## third transition state in the aqueous cleavage of the Si-N bond of Si(OSiH3)3-NHSiH3 (a cluster model of silicon oxynitride) by water, 3 further explicit waters, in pure water, associative path; at this point: H transfer
B3LYP-D4/C-PCM results
r(Si–N_leaving): 1.804 Å
magnitude of the imaginary vibrational frequency: 736 cm^-1

## the second transition state in the aqueous cleavage of the Si-N bond of Si(NHSiH3)(OSiH3)(OH)-NHSiH3 (a cluster model of silicon oxynitride) by H3PO4, 3 further explicit waters, etchant at 1 mol/L, associative path; at this point: Si-N breaks
B3LYP-D4/C-PCM results
r(Si–N_leaving): 2.558 Å
magnitude of the imaginary vibrational frequency: 109 cm^-1

## second intermediate in the aqueous cleavage of the Si-N bond of Si(NH2)2(OH)-NHSiH3 (a cluster model of silicon nitride) by HF with H3O⁺, 3 further explicit waters, etchant at 1 mol/L, its parts already together, associative path; at this point: adduct
B3LYP-D4/C-PCM results
r(Si–N_leaving): 1.718 Å
d(Si–F) of the new bond: 1.644 Å
entering group–reaction centre–leaving group bond angle: 119 deg

## the fourth transition state in the aqueous cleavage of the Si-N bond of SiF2-NH in the ring SiF2NH(SiH2NH)2 (a cluster model of silicon nitride) by acid hydrolysis with H3O⁺, 3 further explicit waters, etchant at 1 mol/L, associative path; at this point: H transfer
B3LYP-D4/C-PCM results
r(Si–N_leaving): 1.791 Å
magnitude of the imaginary vibrational frequency: 915 cm^-1

## second intermediate along the H2SO4-mediated Si–N hydrolysis pathway of an aqueous Si(NHSiH3)2(OH)-NHSiH3 cluster representing Si3N4, 3 further explicit waters, etchant at 1 mol/L, its parts already together, associative path; at this point: adduct
B3LYP-D4/C-PCM results
r(Si–N_leaving): 1.986 Å

## second intermediate in the aqueous cleavage of the Si-N bond of Si(OSiH3)(NH2)2-NHSiH3 (a cluster model of silicon oxynitride) by acid hydrolysis with H3O⁺, 3 further explicit waters, etchant at 1 mol/L, associative path; at this point: adduct
B3LYP-D4/C-PCM results
r(Si–N_leaving): 1.731 Å

## TS1 for Si–N bond cleavage in Si(OH)3–NHSiF3 (silicon nitride cluster model) by HF2⁻ in water, 3 further explicit waters, etchant at 1 mol/L, associative path; at this point: Si-F forms and H transfer
B3LYP-D4/C-PCM results
r(Si–N_leaving): 1.734 Å
magnitude of the imaginary vibrational frequency: 75 cm^-1
interatomic distance r(Si-F) for the developing bond: 2.617 Å
angle between the forming bond and the leaving-group bond: 82 deg

## fourth transition state in the aqueous cleavage of the Si-N bond of Si(NH2)2(OH)-NHSiH3 (a cluster model of silicon nitride) by acetic acid, 3 further explicit waters, etchant at 1 mol/L, associative path; at this point: Si-O forms
B3LYP-D4/C-PCM results
r(Si–N_leaving): 1.752 Å
magnitude of the imaginary vibrational frequency: 88 cm^-1
interatomic distance r(Si-O) for the developing bond: 2.608 Å
angle between the forming bond and the leaving-group bond: 77 deg

## the second transition state in the aqueous cleavage of the Si-N bond of Si(NH2)3-NHSiH3 (a cluster model of silicon nitride) by HF with acetic acid, 3 further explicit waters, etchant at 1 mol/L, its parts already together, associative path; at this point: H transfer
B3LYP-D4/C-PCM results
r(Si–N_leaving): 1.819 Å
magnitude of the imaginary vibrational frequency: 1025 cm^-1

## second intermediate in the aqueous cleavage of the Si-N bond of Si(OH)3-NHSiH3 (a cluster model of silicon nitride) by water (helped by NH4⁺), 3 further explicit waters, etchant at 1 mol/L, associative path; at this point: adduct
B3LYP-D4/C-PCM results
r(Si–N_leaving): 2.024 Å

## fifth transition state in the aqueous cleavage of the Si-N bond of SiF3-N(SiH3)2 (a cluster model of silicon nitride) by water (helped by H2PO4⁻), 3 further explicit waters, etchant at 1 mol/L, associative path; at this point: Si-N breaks and H transfer
B3LYP-D4/C-PCM results
r(Si–N_leaving): 2.349 Å
magnitude of the imaginary vibrational frequency: 173 cm^-1

## fifth intermediate in the aqueous cleavage of the Si-N bond of Si(NH2)2F-NHSiH3 (a cluster model of silicon nitride) by HF, 3 further explicit waters, etchant at 1 mol/L, associative path; at this point: adduct
B3LYP-D4/C-PCM results
r(Si–N_leaving): 1.982 Å
d(Si–O) of the new bond: 1.748 Å
entering group–reaction centre–leaving group bond angle: 92 deg